formula & symmetry & theory & result \\
\hline
Zn$_{2}$CaK$_{3}$F$_{9}$ & P-3m1, trigonal & DFT-r2SCAN & mean Bader charge (K) 0.90 e; mean Bader charge (Ca) 1.65 e; mean Bader charge (Zn) 1.51 e; mean Bader charge (F) -0.82 e \\
ScIr2Ga & P4/mmm & DFT-r2SCAN & mean Bader charge (Sc) 1.62 e; mean Bader charge (Ir) -1.20 e; mean Bader charge (Ga) 0.77 e \\
Cu$_{2}$Ag$_{2}$O$_{3}$ & I4$_{1}$/amd, tetragonal & DFT-r2SCAN & mean Bader charge (Ag) 0.50 e; mean Bader charge (Cu) 1.10 e; mean Bader charge (O) -1.06 e \\
CuIrTa & Imm2, orthorhombic & DFT-r2SCAN & mean Bader charge (Ta) 1.36 e; mean Bader charge (Ir) -1.21 e; mean Bader charge (Cu) -0.15 e \\
C$_{23}$H$_{38}$N$_{2}$O & C2, monoclinic & r2SCAN+rVV10 & mean Bader charge (C) 0.15 e; mean Bader charge (H) 0.01 e; mean Bader charge (O) -1.28 e; mean Bader charge (N) -1.25 e \\
Pd$_{5}$NbZr$_{6}$ & Immm, orthorhombic & DFT-r2SCAN & mean Bader charge (Zr) 1.38 e; mean Bader charge (Nb) -0.70 e; mean Bader charge (Pd) -1.51 e \\
MgCaSb$_{2}$ & Pnma, orthorhombic & r2SCAN+rVV10 & mean Bader charge (Ca) 1.42 e; mean Bader charge (Mg) 1.54 e; mean Bader charge (Sb) -1.48 e \\
MgZr8 & I4/mmm & DFT-r2SCAN & mean Bader charge (Mg) 1.35 e; mean Bader charge (Zr) -0.16 e \\
PtLaSr & Pmmn, orthorhombic & r2SCAN+rVV10 & mean Bader charge (Sr) 0.97 e; mean Bader charge (La) 1.21 e; mean Bader charge (Pt) -2.18 e \\
NaAgAu2Br6 & P1 & r2SCAN+rVV10 & mean Bader charge (Na) 0.88 e; mean Bader charge (Ag) 0.52 e; mean Bader charge (Au) 0.39 e; mean Bader charge (Br) -0.36 e \\
CuPt$_{6}$W & P4/mmm, tetragonal & DFT-r2SCAN & mean Bader charge (W) 1.47 e; mean Bader charge (Pt) -0.32 e; mean Bader charge (Cu) 0.42 e \\
trigonal AgNiCrF6 & P-31c & r2SCAN+U & mean Bader charge (Ag) 0.85 e; mean Bader charge (Ni) 1.49 e; mean Bader charge (Cr) 2.05 e; mean Bader charge (F) -0.73 e \\
KTlS$_{2}$H$_{2}$ & I4/m, tetragonal & DFT-r2SCAN & mean Bader charge (K) 0.84 e; mean Bader charge (Tl) 0.58 e; mean Bader charge (H) -0.05 e; mean Bader charge (S) -0.66 e \\
Ga$_{2}$Pt$_{9}$Nb & P4/mmm, tetragonal & DFT-r2SCAN & mean Bader charge (Nb) 1.77 e; mean Bader charge (Pt) -0.41 e; mean Bader charge (Ga) 0.96 e \\
PaOS & P4/nmm, tetragonal & DFT-r2SCAN & mean Bader charge (Pa) 2.48 e; mean Bader charge (O) -1.30 e; mean Bader charge (S) -1.18 e \\
AuIr$_{4}$La$_{2}$As$_{3}$ & P-4m2, tetragonal & DFT-r2SCAN & mean Bader charge (La) 1.65 e; mean Bader charge (Ir) -0.68 e; mean Bader charge (Au) -0.40 e; mean Bader charge (As) -0.07 e \\
Na$_{3}$GaH$_{2}$P$_{2}$O$_{9}$ & C2/m, monoclinic & DFT-r2SCAN & mean Bader charge (Na) 0.89 e; mean Bader charge (Ga) 2.09 e; mean Bader charge (H) 0.63 e; mean Bader charge (P) 3.87 e; mean Bader charge (O) -1.53 e \\
Ag$_{2}$Rb$_{2}$GeS$_{4}$ & C2/c, monoclinic & r2SCAN+rVV10 & mean Bader charge (Rb) 0.82 e; mean Bader charge (Ag) 0.35 e; mean Bader charge (Ge) 1.40 e; mean Bader charge (S) -0.93 e \\
Al$_{3}$Pd$_{2}$Sc$_{3}$Si & P-62m, hexagonal & DFT-r2SCAN & mean Bader charge (Sc) 1.56 e; mean Bader charge (Pd) -2.34 e; mean Bader charge (Al) 0.95 e; mean Bader charge (Si) -2.85 e \\
AlCu$_{2}$Yb$_{2}$ & Immm, orthorhombic & DFT-r2SCAN & mean Bader charge (Yb) 1.24 e; mean Bader charge (Cu) -1.26 e; mean Bader charge (Al) 0.03 e \\
Sn$_{2}$PdRhBa & P4/nmm, tetragonal & DFT-r2SCAN & mean Bader charge (Ba) 1.28 e; mean Bader charge (Rh) -0.73 e; mean Bader charge (Pd) -0.92 e; mean Bader charge (Sn) 0.18 e \\
Pd$_{2}$Se$_{3}$ & R-3c, rhombohedral & DFT-r2SCAN & mean Bader charge (Pd) 0.28 e; mean Bader charge (Se) -0.19 e \\
Sr$_{2}$GeO$_{4}$ & Fddd, orthorhombic & DFT-r2SCAN & mean Bader charge (Sr) 1.63 e; mean Bader charge (Ge) 2.38 e; mean Bader charge (O) -1.41 e \\
AlNb$_{3}$Ti$_{4}$ & P4/mmm, tetragonal & DFT-r2SCAN & mean Bader charge (Ti) 0.80 e; mean Bader charge (Nb) -0.76 e; mean Bader charge (Al) -0.92 e \\